{"compound": "Cd5ZnS2Te4", "space_group": "Cm, monoclinic", "method": "Stillinger-Weber (force field)", "volume [Å³ per atom]": 29.7}